HSE03 predicts that tetragonal ordered Hf0.5Ti0.5Zr2Si2 (P4/m) ((001) biaxial strain, ε_∥ = +2%, ε_⊥ = 0) has a calculated band-gap energy of 0.00 eV.
PBEsol+DMFT predicts that Mn2FePd9 (P-3m1) has a calculated band-gap energy of 0.00 eV.